ZrRh₆Ge₄ (P-6m2) by MACE-MPA-0 (machine-learned potential) => Voigt–Reuss–Hill shear modulus 69.80 GPa, Hill Young's modulus E_H 186.6 GPa, C11 288.4 GPa, C12 138.0 GPa, C13 160.6 GPa, C33 224.3 GPa
AlIn4GaP4As2 (Cm) by HSE06 => mass density 4.646 g/cm³, average nearest-neighbor distance 2.468 Å, lattice parameter a 21.42 Å, length of lattice vector b 4.117 Å, unit cell dimension c 7.131 Å, conventional unit cell angle β 109.4 deg